DFT results

At the r²SCAN+rVV10 level, a free-standing (0001) film of 8 cation layers cut from α (corundum, R-3c) Al2O3 (indexed on a 4.8 × 4.8 × 13.0 Å cell, with 1 HF taken up on each face per 20 Å² cell) (remark: not checked against measurements) shows a mean bond length in cation layer 1 (counted from the surface, mean of both faces) of 1.810 Å, a mean bond length in cation layer 2 (counted from the surface, mean of both faces) of 1.899 Å, a mean bond length in cation layer 3 (counted from the surface, mean of both faces) of 1.899 Å and a mean bond length in cation layer 4 (counted from the surface, mean of both faces) of 1.898 Å.
At the GGA-PBEsol level, the band of the bend of OH bonded to Si (mixed with the motion of the slab's own bonds; Si-O stretch of OH bonded to Si; the 3rd highest in wavenumber of 3 such; one mode per cell) at the reacting site after the step Mo(CO)6 → Mo(CO)5* + CO on low-cristobalite SiO$_{2}$(101) (single-silanol coverage: 4.9 nm⁻²) (A$_{cell}$ = 1.6 nm²) (remark: not checked against measurements; the product may have lower forms; less sure, as it couples to atoms that were held; rough, from few k-points) shows an infrared intensity (per cell, summed over both in-plane directions) of 510 km/mol.
According to non-spin-polarized r²SCAN+rVV10//rev-vdW-DF2, the reaction Ir(acac)* + H* → Ir* + Hacac* on IrSi(011) (Hacac: acetylacetone (enol), acac: acetylacetonate) (remark: the same calculation in rev-vdW-DF2 missed its lab check; these minima needn't be the lowest) has a forward barrier from the local minimum just before the transition state of 1.023 eV and a reverse barrier from the local minimum just after the transition state of 0.254 eV.
According to LAK on r²SCAN geometries, an In atom (bonded to 5 O; 2.58 Å from the defect) at interstitial H (charge -1; as a hydroxyl; nearest metals Zn at 2.4 Å, In at 2.6 Å, In at 2.6 Å, In at 2.9 Å and Zn at 3.2 Å) in amorphous InGaZnO4 of low density (4.75 g/cm³) (remark: such values missed their lab check, which had only other elements; a learned potential made the glass; it may ionize in a larger cell; metals trap two of the electrons, and in HSE06 such forms are almost never as stable as charge +1) has a quadrupole coupling C_Q of ¹¹⁵In of -166 MHz.
According to RPBE//r²SCAN+rVV10, the reaction Ge (adatom) + Sb (top layer) → Ge (top layer) + Sb (adatom) (incorporation of an adatom) on otherwise bare Si(001)-2×1 surface with a full top layer of Sb atoms (lateral cell area of 2.36 nm²) (remark: not checked against measurements; includes a rearrangement of the surface) has an incorporation energy (negative if favourable) of 0.09 eV.
According to scalar-relativistic r²SCAN, a two-atom system of uncharged K and Sb in free space (lowest electronic state obtained, classical binary collision, repulsive part of the potential only, energy in the centre-of-mass frame) (remark: not checked against measurements) has a momentum-transfer cross section (at 100 eV) of 4.78 Å², a momentum-transfer cross section (at 300 eV) of 2.81 Å², a momentum-transfer cross section (at 1000 eV) of 1.42 Å² and a momentum-transfer cross section (at 3000 eV) of 0.699 Å².
According to HSE06 + one-dimensional multiphonon theory, substitutional Pt paired with substitutional Sn in Si-I (spin state with total moment 1 μB for defect charge +1 and 0 μB for defect charge 0) (remark: the spin is unsure; from an extrapolated curve; such values missed their lab check badly, and real capture can be far faster) has a direct multiphonon capture cross-section at 300 K (hole capture at charge 0) of 6.1e-15 cm², a direct multiphonon capture cross-section at 150 K (hole capture at charge 0) of 1.6e-15 cm², a direct multiphonon capture cross-section at 450 K (hole capture at charge 0) of 1e-14 cm², a direct multiphonon capture coefficient at 300 K (hole capture at charge 0) of 9.4e-08 cm³/s and an activation energy of the capture cross-section near 300 K (hole capture at charge 0) of 0.04 eV.
According to rev-vdW-DF2//r²SCAN+rVV10, the reaction MoCp2H2 → MoH(C5H5)2* + H* (MoCp2H2 = bis(cyclopentadienyl)dihydridomolybdenum) at a full inhibitor layer of aniline (bound by aniline → C6H6N* + ½ H2; 2.6 per nm²) on bare Mo(110) surface (slab cell with a surface area of 1.54 nm²) (remark: not checked against measurements; a spectator ligand has slipped on or left its metal; the inhibitors move aside, over an unknown barrier) has a reaction energy (from the separated reactants to the adsorbed products) of 2.38 eV.